First-principles data

Task: estimate the r2SCAN meta-GGA result for Ni at the Σ7 twist grain boundary on the (111) plane of fcc Cu (solute at the Cu site with the most free volume, 1 atom per 1.16 nm²) (remark: this method missed its lab check).
Answer: segregation energy from a substitutional site in bulk Cu (negative if bound) 0.11 eV

Q: What does RPBE ΔSCF on r2SCAN+rVV10 geometries give for an F atom (bonded to C, and to Mo of the surface) of intact adsorbed CH3F on Mo(110) (clean surface) (adsorbate coverage of 0.89 per nm²) (remark: not checked against measurements)?
A: The core-level F 1s binding-energy shift (relative to F bonded to C in gaseous CH3F, after adding the adsorbate-free surface's work function) is -1.62 eV.

Task: estimate the HSE06 on r2SCAN geometries result for an O atom (bonded to 4 In; 3.16 Å from the defect) at interstitial H (charge -1; as a hydroxyl; nearest metals Zn at 2.4 Å, Zn at 2.6 Å, In at 2.7 Å, In at 2.8 Å and In at 2.8 Å) in indium zinc oxide (amorphous, 2 In per 1 Zn) (remark: such values missed their lab check; a learned potential made the glass; it may ionize in a larger cell; metals trap two of the electrons, and in HSE06 such forms are almost never as stable as charge +1).
Answer: quadrupole coupling C_Q of ¹⁷O -2.56 MHz

Q: What does r2SCAN on r2SCAN+rVV10 geometries give for a C atom (in C2H6GaO; bonded to 3 H and C) of the adsorbed product of the step O-GaEt2* + H2O → O-GaEt(OH)* + C2H6 (earlier: GaEt3 binds at O-H and loses Et as C2H6) on hydroxylated bixbyite In2O3(111) substrate with 3.4 × 10¹⁴ bridging OH groups/cm² (adsorbate coverage of 0.56 per nm²) (remark: the product may have lower forms)?
A: The Bader charge of C (ground state) is 0.04 e, the Bader charge of C (with the core hole, counting its charge) is -1.08 e and the adsorbate's gain of Bader electrons with the core hole (which overstates the charge transfer) is 0.13.

Task: estimate the HSE06 on r2SCAN+rVV10 geometries result for monoclinic (P21/c) Hf0.75Zr0.25O2 with Mg on 6.25% of the cation sites and compensating vacancies on 3.12% of the O sites (stress-free, one quasi-random Hf23Zr7Mg2O62 cell) (remark: not checked against measurements).
Answer: theoretical band gap (counting any defect levels) 5.25 eV

Task: estimate the r2SCAN meta-GGA result for C on Si's site next to Ge on Si's site in beta-Si3N4 [P63/m] (net spin 0 μB at charge -2 and 1 μB at charge -3, in a metastable form at charge -2) (remark: one charge is never the lowest (negative U); one vibration describes it poorly; from an extrapolated curve; such barriers missed their lab check, and real ones can be far lower).
Answer: Marcus capture barrier (electron capture at charge -2) 0.29 eV

Q: What does r2SCAN + T-matrix and Boltzmann transport give for the Sn_Te defect in cubic zinc telluride (charge state -2, free-carrier scattering neglected, defect concentration 1 × 10²⁰ cm⁻³) (remark: this method missed its lab check on dopants that give free carriers; the change in the bonds probably reaches beyond the atoms calculated)?
A: The lattice thermal conductivity at 300 K (with only the defect's mass change) is 18.1 W/(m K).

Q: What does r2SCAN-D4//ωB97X-D3(BJ) give for the gas-phase reaction Ta(CH3)3Cl2 + CH3OH → Ta(CH3O)(CH3)3Cl + HCl (remark: the same calculation in ωB97M-V missed its lab check on transition metals' reaction enthalpies)?
A: The reaction enthalpy at 298 K is -16.2 kJ/mol.